Simulation summary

Q: What does r²SCAN+rVV10 give for monoclinic OsSbTe in P2_1/c, monoclinic?
A: The modulus of rigidity is 89 GPa and the Young's modulus is 218 GPa.

Q: What does HSE06 hybrid DFT give for ScAlO3 in P63/mmc?
A: The calculated VBM–CBM gap is 6.0 eV.